Calculated properties

gaseous VCl3(OtBu), name: (tert-butoxo)trichlorovanadium | G0W0@ωB97X-D3(BJ)//ωB97X-D3(BJ) (remark: not checked against measurements) | binding energy of occupied level 19 (counted from the highest, with levels of like energy grouped): 16.9 eV | binding energy of occupied level 20 (counted from the highest, with levels of like energy grouped): 19.3 eV | binding energy of occupied level 21 (counted from the highest, with levels of like energy grouped): 23.1 eV | binding energy of occupied level 22 (counted from the highest, with levels of like energy grouped): 24.4 eV | binding energy of occupied level 23 (counted from the highest, with levels of like energy grouped): 25.3 eV | binding energy of occupied level 24 (counted from the highest, with levels of like energy grouped): 31.2 eV
tetragonal SrTiO3, Mn_Ti defect, charge 0, spin 3/2, about C1 symmetry, nucleus: O with 1 Ti at 1.92 Å, 1 Mn at 1.95 Å and 2 Sr at 2.66 to 2.69 Å, 1.95 Å from the atom with the most spin | DFT-HSE06 (remark: some of the distortion may be the host's own; its structure isn't quite that of the measured centre) | isotropic ¹⁷O hyperfine coupling a: 0.72 MHz | axial ¹⁷O hyperfine coupling b (A∥ = a + 2b): 1.97 MHz | quadrupole coupling eQVzz/h of ¹⁷O: -3.75 MHz | field-gradient asymmetry η: 0.01 | net spin on the atom (in its Voronoi cell): 0.006 electrons | net s spin on the atom (in its PAW sphere): -0.001 electrons